formula, space group, method, result
FeP3, "P-1, No. 2", r2SCAN, average volume per atom 13.7 Å3/atom
Mo2Rh9Cu, "P4/mmm, No. 123", r2SCAN, mean net atomic charge of Mo from Bader analysis 1.07 e; mean net atomic charge of Rh from Bader analysis -0.26 e; mean net atomic charge of Cu from Bader analysis 0.22 e
CeRh3B2, "P6/mmm, No. 191", r2SCAN, elastic stiffness constant C11 377 GPa; elastic stiffness constant C12 103 GPa; elastic stiffness constant C13 181 GPa; elastic stiffness constant C33 297 GPa; elastic stiffness constant C44 112 GPa
Sr3Rh3Zn, "Cmcm, No. 63", r2SCAN, imaginary part of the dielectric constant due to interband transitions at 0.5 eV 37; imaginary part of the dielectric constant due to interband transitions at 0.75 eV 36; imaginary part of the dielectric constant due to interband transitions at 1 eV 24; imaginary part of the dielectric constant due to interband transitions at 1.25 eV 23; imaginary part of the dielectric constant due to interband transitions at 1.5 eV 22; imaginary part of the dielectric constant due to interband transitions at 2 eV 18
Cd2PaPuO8, "Cmmm, No. 65", r2SCAN, magnitude of the Pu spin magnetic moment with spin-orbit coupling 1.01 Bohr magnetons
PuO2(SeO3), "P21/m, No. 11", r2SCAN+rVV10, magnitude of the Pu spin magnetic moment with spin-orbit coupling 1.55 Bohr magnetons; total spin magnetization with SOC 1.91 μB per formula unit
Sr3Al3Si2, "Cmcm, No. 63", r2SCAN, real part ε1 of the complex permittivity for 633 nm light 6.1; imaginary part of the dielectric function at 633 nm 14
Ta14NbSn, "Cmmm, No. 65", r2SCAN, formation energy from the elements -0.02 eV/atom